Calculated properties

When TiCoSi in Pnma is calculated with DFT (r2SCAN), the formation enthalpy is -0.76 eV/atom.

We ran DFT (r2SCAN) on Sr(SCN)2 in C2/c and found that its formation enthalpy is -0.56 eV/atom.

We ran DFT (r2SCAN) on hexagonal MnPtGa in P63/mmc and found that its formation enthalpy is -0.66 eV/atom.

We ran hybrid DFT (HSE06) on orthorhombic CdP2 and found that its formation enthalpy is -0.20 eV/atom.

When Mg3Nb6O11 in P-3m1 is calculated with DFT (r2SCAN), the formation enthalpy is -2.68 eV/atom.

When RbSe4 in Pbcm is calculated with r2SCAN+rVV10, the formation enthalpy is -0.49 eV/atom.

When TaFeAs in Pnma is calculated with DFT (r2SCAN), the formation enthalpy is -0.26 eV/atom.

We ran r2SCAN+U on CaV2O(PO4)2 in Pnma and found that its formation enthalpy is -2.79 eV/atom.

We ran DFT (r2SCAN) on cubic antiperovskite Ca3GeO in Pm-3m and found that its formation enthalpy is -1.74 eV/atom.

We ran DFT (r2SCAN) on D019 Fe3Sn in P63/mmc and found that its formation enthalpy is 0.06 eV/atom.

We ran DFT (r2SCAN) on ZrTi2N in Cmmm and found that its formation enthalpy is -1.11 eV/atom.

When Bi17W3O34 in P1 is calculated with r2SCAN+U+rVV10, the formation enthalpy is -1.55 eV/atom.

When MnCu7 in Fm-3m is calculated with DFT (r2SCAN), the formation enthalpy is 0.01 eV/atom.

We ran DFT (PBEsol) on HfZrC in C2/m and found that its formation enthalpy is -0.69 eV/atom.

When Zr5Co in Cmcm (spin polarisation off) is calculated with DFT (r2SCAN), the formation enthalpy is -0.02 eV/atom.

We ran r2SCAN+rVV10 on Al2S3 in Imm2 and found that its formation enthalpy is -1.24 eV/atom. When Al2S3 (P61) is measured, the formation enthalpy is -172.9 kcal/mol, or -1.5 eV/atom (298 K, combustion microbomb calorimetry).